AsSeCl (space group C2/m), 2D form, 2-layer-thick film; EV93; hole mass (harmonic mean over directions): 0.799 m_e
CaNiSb₂ (space group P4/nmm), neutral Sb_Ni defect, periodic cell with 32 atoms; r2SCAN; density of states within about 0.4 eV of the Fermi level: 0.479 states/eV per atom
WRuNi2 (space group I-4m2); r2SCAN+rVV10; density of states within about 0.2 eV of the Fermi level: 0.785 states/eV per atom; mean Fermi velocity: 3.039 10⁵ m/s
SrRu₂SiP(100) slab (space group I4mm), 4.1 Å thick film; BEEF-vdW (remark: doubtful: it includes the strain energy of another functional's geometry); surface energy: 1.67 J/m²
MnAu₄Ag (space group P4/mmm); WC (remark: not the ground state); density of states within about 0.4 eV of the Fermi level: 0.365 states/eV per atom; spin polarisation near the Fermi level: -22.49 %; largest spin moment on one atom: 4.011 μB
ordered Cs₀.₂₅Rb₀.₇₅Hg (space group P1); HSE12s+SOC; computed band gap: 0.00 eV
MoRh6Sn (space group P4/mmm), Ge substituting for Sn, 1 in 4; BEEF-vdW (remark: doubtful: it includes the strain energy of another functional's geometry); substitution energy: 0.21 eV
L12 PdCu₃, Mo_Pd defect, 12.5% Mo substitution; HSE06; density of states within about 0.4 eV of the Fermi level: 0.333 states/eV per atom
BaSrPt(112̄0) slab (space group P3m1), 8.8 Å thick film; r2SCAN; work function: 2.55 eV
WCo₃(100) slab (space group I4/mmm), 8.9 Å thick film; r2SCAN (remark: doubtful); work function: 4.54 eV
TiTa5C3 (space group R3), Nb substituting for Ta (site 2 of 3), 1 in 20; r2SCAN; substitution energy: 0.19 eV
MgLa₂Ni₄Sb₃ (space group P4̄m2), neutral Mg_Sb defect (5-fold site), periodic cell with 30 atoms; HSE06; density of states within about 0.4 eV of the Fermi level: 0.416 states/eV per atom